First-principles data

[GGA-PBE] La₂ScAlO₆ (P4/mmm): volume = 12.3 A^3/atom
[PBE+U] Eu3ReC7 (Cmcm): volume = 15.3 A^3/atom
[PBE0@PBE] PbZnS₂ (P-6m2): theoretical direct band gap = 2.544 eV
[PBE+D3(BJ)] 1T-hafnium disulfide (P-3m1), +2% uniaxial strain along [11-20]: energy difference ΔE with respect to the unstrained lattice = 3.478 meV atom⁻¹, uniaxial stress (+ tensile, − compressive) = 2.638 GPa
[MACE-MPA-0 (machine-learned potential)] Sn₃N₄ (tin nitride) (I-43d): K_0 = 111 GPa [expt.: Sn3N4 (γ, spinel, Fd-3m): bulk modulus 149 GPa (equation of state)]
[LDA] Ge₂SSe (P2₁/m), +0.75% uniaxial strain along [010]: harmonic mean of the directional hole effective masses = 0.337 m_e, energy difference ΔE with respect to the unstrained lattice = 0.251 meV atom⁻¹, uniaxial stress (+ tensile, − compressive) = 0.541 GPa
[GGA-PBEsol] Na₂TaNbO₆ (R-3) (remark: doubtful): harmonic mean of the directional hole effective masses = 3.086 m_e
[LDA] Ni₄AgZn₅ (P4/mmm), -0.75% uniaxial strain along [110]: DOS near E_F (about ±0.2 eV) = 0.339 states/eV per atom